Simulation summary

With PW91, we obtain for NbWTi2O8 [Cm] (remark: doubtful: it includes the strain energy of another functional's geometry) an energy of mixing from WTiO4 and NbTiO4 in the Cm structure of -18.05 meV/atom.